DFT results

RPBE run on barium lanthanum tantalum oxide (Ba2LaTaO6) (space group C2/m), under biaxial strain of +2% in the (001) plane finished: directional harmonic mean hole mass ⟨1/mh*⟩⁻¹ = 2.117 m₀